| Compound | Symmetry | System | Functional | Mean distance from Pd to its 13 nearest neighbours [Å] | Mean distance from Pt to its 13 nearest neighbours [Å] |
|---|---|---|---|---|---|
| Ge2 Ni2 Pd1 Pt1 | P21/m | superlattice, 2/2 stacking | r²SCAN | 2.840 | 2.844 |